Simulation summary

| Compound | System | Method | Remark | Result |
|---|---|---|---|---|
| MoO₂I₂ on C₂H₅/Mo(110) at a precoverage of 3.6 C₂H₅/nm² | 1.12 nm² of surface per periodic cell | rev-vdW-DF2 | - | net QTAIM charge on the adsorbate -2.27 e; ΔΦ_ads 0.68 eV; largest harmonic frequency of the adsorbed species 521 cm-1 |
| Mo((CH3)3CN)(N(CH3)2) adsorbed on Mo/Si-terminated tetragonal MoSi2(110) | - | rev-vdW-DF2 | - | net QTAIM charge on the adsorbate -0.66 e; ΔWF on adsorption, 1.25 nm² per adsorbate -0.92 eV; largest harmonic frequency of the adsorbed species 3005 cm-1 |
| H₂O₂ on O/Ir(111) at an O precoverage of 9.7 atoms/nm² | 1.03 nm² of surface per periodic cell | rev-vdW-DF2 | the layer rearranges into a higher form than its reference, and a lower one may exist; the search may have missed a lower arrangement of the layer | net QTAIM charge on the adsorbate 0.10 e; ΔΦ_ads -0.18 eV; largest harmonic frequency of the adsorbed species 3461 cm-1 |
| Ru(C2H5)Cp(CO)2 adsorbed on Ru(10-15) precovered with 1.8 (Cp) per nm² | 1.69 nm² of surface per periodic cell | rev-vdW-DF2 | - | net QTAIM charge on the adsorbate -0.67 e; ΔΦ_ads -0.09 eV; largest harmonic frequency of the adsorbed species 3154 cm-1 |